Calculations on a Ge dangling bond (backed by three O) near the interface of GeO2 on Ge(001) (3.6 Å into the amorphous GeO2 from interface 2) with hybrid DFT (HSE06) (remark: one site in one model; this method missed its lab check) yield an isotropic 73Ge hyperfine splitting constant of the atom bearing the most spin density, in the 0 charge state of -560.3 MHz.